{"formula": "Fe₂MoB₄", "sg": "Immm", "case": "(001) surface, 12.5 Å slab", "xc": "r2SCAN meta-GGA", "net magnetic moment [μB per atom]": 0.4}
{"formula": "Ga₂V₃Nb₃", "sg": "R32", "xc": "DFT (PBE)", "remark": "doubtful", "net magnetic moment [μB per atom]": 0.1}
{"formula": "Ni₃Cr", "sg": "I4/mmm", "xc": "DFT (PBEsol)", "remark": "not the ground state", "net magnetic moment [μB per atom]": 0.3}
{"formula": "Ga₂NiS₄", "sg": "P-3m1", "case": "free-standing 2D crystal, 1L nanosheet", "xc": "vdW-DF-cx", "remark": "not the ground state; doubtful: the cell isn't fully relaxed", "net magnetic moment [μB per atom]": 0.2}
{"formula": "GeNiSi", "case": "slab cut parallel to the (110) plane, ~8 Å thick, outermost Si replaced by V", "xc": "DFT (PBEsol)", "net magnetic moment [μB per atom]": 0.3}
{"formula": "Mn2FeO6", "sg": "Cmce", "xc": "DFT-LDA", "remark": "not the ground state", "net magnetic moment [μB per atom]": 0.9}
{"formula": "EuO", "case": "slab cut parallel to the (110) plane, approximately 9 Å thick", "xc": "r2SCAN meta-GGA", "net magnetic moment [μB per atom]": 3.5}
{"formula": "Co₄Rh", "sg": "Immm", "xc": "r²SCAN+rVV10", "net magnetic moment [μB per atom]": 1.7}
{"formula": "CrTi₃CN₃", "sg": "Cm", "case": "(010) surface, 7.5 Å slab", "xc": "r2SCAN meta-GGA", "net magnetic moment [μB per atom]": 0.3}
{"formula": "Fe2PdCo3Ni3", "sg": "P31m", "xc": "DFT (PBE)", "net magnetic moment [μB per atom]": 1.4}
{"formula": "Co₂EuAs₂", "sg": "I4/mmm", "case": "(101) surface, 7.4 Å slab", "xc": "DFT (PBEsol)", "net magnetic moment [μB per atom]": 1.4}
{"formula": "TiNbHfGeO₈", "sg": "P222", "xc": "r2SCAN meta-GGA", "net magnetic moment [μB per atom]": 0.1}
{"formula": "NiFe₂", "case": "slab cut parallel to the (10-10) plane, roughly 10 Å in thickness, a {211} face of the cubic parent, outermost iron substituted with ruthenium", "xc": "DFT (PBE)", "net magnetic moment [μB per atom]": 1.5}
{"formula": "ramsdellite MnO₂", "case": "(100) surface, 4.5 Å slab", "xc": "r2SCAN meta-GGA", "remark": "not the ground state", "net magnetic moment [μB per atom]": 1.0}
{"formula": "Al₂CuTi₃", "sg": "P2/m", "case": "(001) surface, 13.6 Å slab", "xc": "DFT-LDA", "net magnetic moment [μB per atom]": 0.0}
{"formula": "SnCoSc", "sg": "Fmmm", "xc": "DFT (PBEsol)", "net magnetic moment [μB per atom]": 0.0}